Calculated properties

Hf2ZrC2N (space group P3m1) was studied in HSE06, where its calculated band gap equals 0.00 eV.
Cs2SrPb2Se4 (space group C2/m) was studied in HSE03, where its calculated smallest direct gap equals 1.589 eV and its hole mass (harmonic mean over directions) equals 0.952 m_e.
Within PBEsol, a (110) film of CrTi2Te4 (about 7 Å thick (on the ordered crystal's own axes), with S for the outermost Te) is found to have a calculated band gap of 0.00 eV.
Within PBEsol, neutral Ge on the Ir site (GeIr) (10-fold site) in TiIrGe (space group P-62c) (36-atom simulation cell, with respect to the elemental phases) is found to have a defect formation energy of 1.56 eV.
As measured, CdSiP2 (I-42d) has a refractive index of 3.379 (at 632.8 nm, along c, 300 K). CdSiP2 (space group I-42d) was studied in r²SCAN, where its mean electronic relative permittivity equals 9.607 and its long-wavelength refractive index (mean over directions) equals 3.099.
Within HSE06, a substitutional Cd impurity at the Au site (CdAu) in Lu2Au2In (space group P4/mbm) (on 1 of 12 sublattice sites) is found to have a substitution energy of 1.22 eV.
Within LDA, a substitutional Cl impurity at the Te site (ClTe) (site 4 of 4) in HfSnS2Te2 (space group P3m1) (on 1 of 12 sublattice sites) is found to have a density of states within about 0.4 eV of the Fermi level of 0.316 states/eV per atom.
Within DD-r²SCANH+SOC, Lu4C3 (space group I-43d) is found to have a calculated band gap of 1.18 eV.
The (100) surface of RuNiSi (space group Pnma) (8.2 Å film) was studied in PBEsol, where its surface energy equals 2.86 J/m².
Within HSE12s, a substitutional C impurity at the N site (CN) (site 6 of 6) in HfZr4TiN6 (space group P4mm) (on 1 of 24 sublattice sites) is found to have a density of states within about 0.4 eV of the Fermi level of 0.293 states/eV per atom.
Within r²SCAN+rVV10, a (001)-oriented TaO2 surface (space group P21/c) (thickness t = 10.1 Å) is found to have an ionization potential of 4.46 eV.
Within WC, a (10-10) thin film of YPt2Ga (thickness ≈ 11 Å, indices referred to the ordered cell, Pd substituted for the outermost Pt) is found to have a work function of 3.23 eV.
Within r²SCAN, a substitutional Hf impurity at the Zr site (HfZr) (site 1 of 2) in Zr3W3C5 (space group Cm) (11.1% Hf doping) is found to have a lattice constant a of 5.522 Å, a lattice constant b of 9.534 Å, a lattice constant c of 5.550 Å, a mean distance from the doped site to its 5 nearest neighbours of 2.257 Å and a change in volume per atom of -0.325 %.
Within HSE06, neutral H in an interstitial position (H_i) in Y2Rh5P2 (space group P4/mmm) (36-atom simulation cell, with respect to the elemental phases) (remark: doubtful: it includes the strain energy of another functional's geometry) is found to have a defect formation energy of -0.10 eV.
a (110)-oriented FeCoNi4 surface (space group Pmm2) (thickness t = 6.0 Å) was studied in r²SCAN+rVV10 (remark: doubtful: it includes the strain energy of another functional's geometry), where its surface energy equals 2.51 J/m².
Within PBEsol, a substitutional vanadium impurity at the Nb site (8-fold site) in Nb3Ru4In (space group R-3m) (on 1 of 12 sublattice sites) is found to have a substitution energy of 0.07 eV.
Within PBEsol, WTi3Mo2C6 (space group C2/m) is found to have a calculated band gap of 0.00 eV.
A neutral vacant C site (VC) (next to 4 Sn) in Sn2Si2CGe3 (space group Cmm2) (32-atom supercell) was studied in r²SCAN, where its mean outward shift of the defect site's first shell of neighbours equals -0.122 Å and its largest shift of a host atom equals 0.257 Å.
a (10-10)-oriented Sc3RuGa2Al3 surface (space group P-62m) (thickness t = 22.9 Å) was studied in HSEsol, where its density of states within about 0.2 eV of the Fermi level equals 0.439 states/eV per atom.
Within vdW-DF2, a substitutional Y impurity at the Zr site (YZr) (15-fold site) in Zr3Pd2Zn7 (space group C2/m) (on 1 of 9 sublattice sites) (remark: doubtful: it includes the strain energy of another functional's geometry) is found to have a substitution energy of -0.35 eV.
Within HSE06, an ultrathin sheet of Cu2CrS4 is found to have an ionization potential of 5.91 eV.
Within LDA, a neutral vacant Zr site (VZr) in Mg3Zr (space group P63/mmc) (24-atom host supercell, Zr-rich regime) (remark: doubtful: it includes the strain energy of another functional's geometry) is found to have a defect formation energy of 0.94 eV.
Within HSE06, Sc4AsTeSe3 (space group Cm) is found to have an energy of formation of -1.66 eV per atom.
Within r²SCAN+SOC, neutral Ru on the Al site (RuAl) (site 1 of 2) in TiRu5Al4 (space group P4/mmm) (40-atom simulation cell, with respect to the elemental phases) (remark: doubtful: it includes the strain energy of another functional's geometry) is found to have a defect formation energy of 2.25 eV.
A neutral vacant Hf site (VHf) (next to 6 Hf, 3 Nb and 3 Ti) in Hf2Ti3Nb3C4 (space group P3m1) (48-atom supercell) was studied in r²SCAN, where its density of states within about 0.4 eV of the Fermi level equals 0.588 states/eV per atom.
Within r²SCAN, TaTiCo3Ru3 (space group Pm) is found to have an energy of formation of -0.08 eV per atom.
Within PBEsol, MnCrGa (space group Fmm2) is found to have a volume of 11.7 Å³ per atom.
Rb5SrK2Zn4Ge4 (space group P1) (close dopant pair) was studied in r²SCAN, where its calculated widest gap near the Fermi level equals 0.388 eV and its calculated gap between filled and empty levels equals 0.000 eV.
When CuGaSe2 (I-42d) is measured, the formation enthalpy is -316.6 kJ/mol. CuGaSe2 (space group I-42m) was studied in OFR2, where its energy of formation equals -0.39 eV per atom.
Within HSE06, a neutral Se vacancy (site 3 of 3) in a sheet of In3GaSe3S (32-atom cell) (remark: doubtful) is found to have an ionization potential of 5.95 eV.
Within PBEsol, Ba3LaS4 (space group P2/c) (remark: without LO-TO splitting) is found to have a top optical phonon of 236 cm⁻¹.
Within rev-vdW-DF2, a substitutional Ta impurity at the Zr site (TaZr) in Hf3ZrBi2P2 (space group P3m1) (on 1 of 4 sublattice sites) (remark: doubtful: it includes the strain energy of another functional's geometry) is found to have a substitution energy of 1.73 eV.